Simulation summary

Crystal; System; Theory; Remark; Result
H₃PO₄-facilitated rupture of the Si–N linkage SiF₂-NH by H2O in a cyclic SiF₂NH(SiH₂NH)₃ cluster model of silicon nitride under aqueous conditions; 3 additional explicit H₂O, etchant at 1 mol L⁻¹, alternative pathway (associative) rather than the lowest found; PBE0-D3(BJ)/SMD//B3LYP-D4; "this method missed its lab check; ωB97M-V's Si-N barriers are far below those from measured etch rates"; overall free-energy barrier ΔG‡ (25 °C, largest climb from the reactants or any earlier minimum) 42.0 kJ mol⁻¹
bilayer of BiTeCl (Te-Bi-Cl from the bottom) on BiTeCl (Cl-Bi-Te from the bottom) in AcB CaB stacking; stacking listed bottom to top, anions in uppercase; rev-vdW-DF2; not checked against measurements; "VBM energy with the top-side vacuum level set to zero -6.598 eV; CBM energy referenced to the top-surface vacuum level -5.316 eV"
bare, unpassivated (1̄11) surface of the monoclinic polymorph of HfO₂; "N atom (in C4H12NSi; bonded to 2 C and Si, and to Hf of the surface) of the adsorbed product of the step SiH2(NEt2)2 → SiH2(NEt2)* + NEt2*, adsorbate coverage of 0.76 per nm²"; PBEsol ΔSCF on r²SCAN+rVV10 geometries; "its lab check passed, but had no case like this; the product may have lower forms"; N 1s BE (vs. E_vac of the adsorbate-free surface, one-point calibration to experiment) 404.48 eV
amorphous GaZnO_x (Ga/Zn = 2/1); "O atom (bonded to 3 Ga; 3.61 Å from the defect) at an O vacancy (charge +2; the missing O was bonded to 2 Ga and 1 Zn; nearest metals Zn at 2.2 Å, Ga at 2.7 Å, Ga at 3.3 Å, Ga at 3.5 Å and Zn at 3.5 Å)"; r2SCAN; "such values missed their lab check; a learned potential made the glass"; "¹⁷O NMR quadrupolar coupling parameter C_Q 6.01 MHz; quadrupolar asymmetry parameter η_Q 0.55"